As measured, bulk LaPtBN (P4/nmm) has a band gap of 0 eV (a metal, no gap). When a tetragonal LaPtBN(100) slab (space group #129) (3.8 Å thick) is calculated with HSE06 hybrid DFT, the calculated electronic band gap is 0.00 eV.

We ran TASK on a β-SrHN(010) slab (9.7 Å thick) (remark: doubtful) and found that its calculated electronic band gap is 2.05 eV.